DFT results

When orthorhombic AgAu4Ga [Imma] is calculated with r2SCAN, the calculated band gap with spin-orbit coupling is 0.00 eV.
We ran r2SCAN on YCo12B6 [R-3m] and found that its calculated band gap is 0.00 eV.
We ran r2SCAN on tetragonal Ba2ZnIn3Ga4 [P-4m2] and found that its electrons per atom (filled shells, In 5p) is 2.3, its band centre from the Fermi level (filled shells, In 5p) is -3.15 eV, its electrons per atom (filled shells, Ga 4s) is 1.2, its band centre from the Fermi level (filled shells, Ga 4s) is -6.15 eV, its electrons per atom (filled shells, Ga 4p) is 2.5 and its band centre from the Fermi level (filled shells, Ga 4p) is -2.63 eV.
We ran r²SCAN+rVV10 on orthorhombic BaYAuTe3 [Cmcm] and found that its distance to the next valence band is 0.08 eV.
We ran r2SCAN on monoclinic Au6Ga2Ge [C2/m] and found that its unscreened plasma energy of free electrons is 6.36 eV, its least unscreened plasma energy over polarisations is 5.70 eV, its lowest plasmon is 11.38 eV, its plasmonic quality −ε1/ε2 at 633 nm is 1.0, its sunlight absorbed by an opaque piece is 24 % and its daylight through a 10 nm film is 22 %.
We ran r2SCAN on orthorhombic Cs2AgF4 [Cmce] and found that its effective density of valence states at 300 K is 5.9e+19 per cm³, its distance to the next valence band of its spin is 0.25 eV and its distance to the valence top of the other spin is 0.50 eV.
We ran r2SCAN on monoclinic Ca2Rh2In3Sn [Cm] and found that its colour CIELAB (L*) is 74, its colour CIELAB (a*) is 3, its colour CIELAB (b*) is 1 and its colour CIELAB (C*) is 3.
When triclinic C10H10ClCrNO3 [P-1] is calculated with r²SCAN+rVV10 shifted to the HSE06 gap, the onset of direct absorption at 1 per μm is 3.30 eV, the calculated onset above band gap is 0.03 eV, the onset of direct absorption at 10 per μm is 3.83 eV, the direct absorption at 589 nm is 0.00 per μm and the efficiency of an ideal solar cell 0.5 μm thick by direct absorption is 2.0 %.
We ran r2SCAN on Mn6Zn2CN [P4/mmm] and found that its field gradient Vzz (N) is -0.68 ×10²¹ V/m², its field gradient's asymmetry (N) is 0.00, its quadrupole coupling size (N) is 0.338 MHz and its highest NQR line (N) is 0.253 MHz.
When trigonal Hf2Ni6Ge [P-3m1] is calculated with r2SCAN, the mean Bader charge (Hf) is 1.71 e, the mean Bader charge (Ni) is -0.54 e and the mean Bader charge (Ge) is -0.21 e.
We ran r2SCAN on La2AuZn [Pmma] and found that its reflectance (450 nm) is 57 %, its reflectance (550 nm) is 65 %, its reflectance (633 nm) is 59 % and its reflectance (650 nm) is 58 %.
We ran r²SCAN shifted to the HSE06 gap on rhombohedral NaLiCa2F6 [R3] and found that its onset of direct absorption at 1 per μm is 9.22 eV, its calculated onset above band gap is 0.03 eV, its onset of direct absorption at 10 per μm is 9.65 eV, its direct absorption at 589 nm is 0.00 per μm and its efficiency of an ideal solar cell 0.5 μm thick by direct absorption is 0.0 %.